Computed values

Task: estimate the r2SCAN-D4/SMD//B3LYP-D4 result for Si–O bond scission in aqueous SiF$_3$-OSi(OH)$_3$, a molecular model of SiO$_2$, by H2O with the aid of HF (3 extra explicit H2O, [etchant] = 1 M, associative pathway) (remark: this method missed its lab check; in ωB97M-V/SMD it lies below a neighboring minimum, so is no barrier from that side).
Answer: Gibbs free energy of TS2 (2 H transfers) relative to the separated reactants at 25 °C 3.6 kJ mol⁻¹ and Gibbs energy ΔG of transition state 3 (hydrogen transfer step) with respect to infinitely separated reactants at 25 °C 20.0 kJ mol⁻¹

Task: estimate the DFT-LDA result for N-doped m-Hf$_{0.5}$Zr$_{0.5}$O$_2$ (P21/c), 3.12% of anion sites substituted, with 1.56% compensating O vacancies (σ = 0, single SQS configuration, Hf$_{16}$Zr$_{16}$O$_{61}$N$_2$) (remark: not checked against measurements).
Answer: pseudocubic short-axis length 5.079 Å, intermediate-length cell edge in the pseudocubic setting 5.155 Å and pseudocubic long-axis length 5.240 Å

Q: What does rev-vdW-DF2 give for the reaction C2H2* → CHC* + H* on Si-terminated Mo3Si(110) (remark: this method missed its lab check)?
A: The reaction barrier measured from the adsorbed reactant is 0.79 eV and the transition-state energy relative to the gas-phase reactant is -1.51 eV.

Task: estimate the HSE06 (relaxed in HSE06) result for the interstitial O$_2$ molecule in InGaZnO$_4$ (amorphous, 270 K/ps cooling) (mean over near-void sites) (remark: a learned potential made the glass; not checked against measurements, and a related check on crystals missed).
Answer: charge-state transition level (-2/0) under the CBM 0.60 eV, charge-state transition level (-1/0) under the CBM 0.79 eV and charge-state transition level (-2/-1) under the CBM 0.40 eV

Q: What does ωB97M(2)//PBE0-D3(BJ) give for the gas-phase reaction MoO2Cl2 + NH3 → MoO2Cl(NH2) + HCl (remark: not checked against measurements)?
A: The molar enthalpy of reaction, Δ_rH_m, at 298 K is 46.7 kJ mol⁻¹.

Q: What does RPBE//r2SCAN+rVV10 give for the reaction H(surface) + 1/2 I2(g) → I(surface) + 1/2 H2(g) on H-terminated Ge(111) (one H per top Ge atom) with 4.8 H per nm² replaced by I (cell area 1.25 nm²) (remark: r2SCAN+rVV10 missed its lab check on metals)?
A: The ΔE$_r$ averaged over coverage from 0 to this value is -0.60 eV.

Q: What does r2SCAN+rVV10 give for a gain peak (mostly the O-H stretch of hydrogen-bonded OH bonded to Si) in the infrared difference spectrum (after less before, reacting groups only, field normal to the surface, 20 cm-1 line width) of the step O-H* + HfCl4 → O-HfCl3* + HCl on a-SiO$_2$ with 4.1 surface OH sites per nm² (simulation cell of 1.5 nm²) (remark: not checked against measurements; one small patch, and a learned potential made the glass; the product may have lower forms)?
A: The ΔI$_{IR}$ gained per cell (equal-height single line) is 13 km/mol.

Task: estimate the transition-state theory on ωB97M(2)//PBE0-D3(BJ) with Lindemann falloff result for the gas-phase reaction Rh(acac)(cod) → Rh(CH3)(cod) + CH3C(O)CHCO (acac: acetylacetonate, cod: 1,5-cyclooctadiene) (remark: the same calculation in ωB97M-V missed its lab check on main-group rates; the saddle lies below the separated products; a bond opens before this saddle, over an unknown barrier).
Answer: log10 of the upper-bound first-order rate constant (s⁻¹) at 300 °C under 100 Pa of N$_2$ -7.0

Task: estimate the r2SCAN+rVV10//rev-vdW-DF2 result for Cl atom adsorbed on Rh(211) at a CO precoverage of 5.6 nm⁻² (A = 1.07 nm²) (remark: the same calculation in rev-vdW-DF2 missed its lab check on clean surfaces; the slab's lower magnetic state isn't used).
Answer: chemisorption or physisorption energy (negative if bound) -3.64 eV and adsorption energy difference from the bare surface (positive if weaker) 0.40 eV

Q: What does r2SCAN meta-GGA give for S bound to the Al vacancy in TiAl (P4/mmm) (S coordination: 8 Ti + 4 Al) (remark: run without spin, though r2SCAN would give the crystal moments)?
A: The d$_{min}$(S-Ti) is 2.77 Å, the d$_{min}$(S-Al) is 2.94 Å and the S–vacancy distance (vacancy on the nearest ideal Al site) is 0.00 Å.

Task: estimate the PBEsol on r2SCAN+rVV10 geometries result for rutile TiO$_2$ with 4 Ti replaced by Al and 2 oxygen vacancies in a supercell of 16 formula units (most stable configuration found, fully relaxed, C2/m symmetry, ideal rutile axes, a ≤ b) (remark: this method missed its lab check).
Answer: aa component of the electronic dielectric tensor 5.18, ε$_∞$ along b 5.13 and ε$_∞$ along c 6.44

Q: What does ωB97M-V//ωB97X-D3(BJ) give for the gas-phase dissociation GaHEt⁻ → GaH + C2H5⁻ (remark: not checked against measurements)?
A: The reaction energy for dissociation at 0 K is 2.54 eV.